First-principles data

With SG4, we obtain for Ca6 O1 Si2 (space group No. 225) a longitudinal speed of sound in a polycrystal of 6.458 km/s, a transverse speed of sound in a polycrystal of 4.104 km/s and an elastic Debye temperature of 467.7 K.
With SevenNet-0 (machine-learned potential), we obtain for I6 In2 Rb1 Y1 (space group No. 146) (remark: without LO-TO splitting) a highest zone-center phonon frequency of 129 cm⁻¹.
Calculations on Hf3 Pb8 Zr1 (space group No. 8) with DFT-PBEsol yield a mean distance from Zr to its 12 nearest neighbours of 3.292 Å and a mean distance from Hf to its 12 nearest neighbours of 3.289 Å.
With r2SCAN+D3(BJ), we obtain for lithium hexafluorotantalate (space group No. 12) (remark: doubtful) a hole mass (harmonic mean over directions) of 3.873 m_e.
With DFT-PBEsol, we obtain for Cd2 Hg1 Mg1 S4 (space group No. 38) (remark: doubtful) a mean electronic relative permittivity of 6.621, a mean lattice thermal conductivity at 300 K of 2.803 W/(m K), a mean lattice thermal conductivity at 300 K with a single isotope of each element of 2.844 W/(m K) and a long-wavelength refractive index (mean over directions) of 2.573.
Calculations on CsNaZn2P2 (space group P-3m1) with DFT-PBEsol yield an elastic constant C13 of 13.81 GPa, an elastic constant C33 of 47.60 GPa, an elastic constant C44 of 18.23 GPa, a Poisson's ratio (Hill average) of 0.223, a longitudinal speed of sound in a polycrystal of 4.384 km/s and a transverse speed of sound in a polycrystal of 2.618 km/s.
With DFT-r2SCAN, we obtain for tantalum digermanide (space group No. 129) a resistivity at 300 K of 28 μΩ cm. As measured, TaGe2 (P6222) has a resistivity of 70.5 μΩ cm (298 K).
Calculations on Li2TaNb5O16 (space group P1) with r2SCAN+D3(BJ) yield a mean electronic relative permittivity of 5.138 and a long-wavelength refractive index (mean over directions) of 2.267.
Calculations on CaZnAl6 (space group P4/mmm) with MACE-MPA-0 (machine-learned potential) yield a bulk modulus of 58 GPa.
With TPSS, we obtain for HfCrC (space group P3m1) a net magnetic moment of 0.6 μB per atom.
Calculations on Cd2 S1 Se1 (space group No. 115) (+1.5% (110) biaxial strain) with DFT-PBEsol yield a volume of 27 Å³ per atom.
Calculations on Ga1 In1 Te2 (space group No. 140) (under uniaxial strain of -1.5% in the [100] direction) with BEEF-vdW yield a volume of 33 Å³ per atom.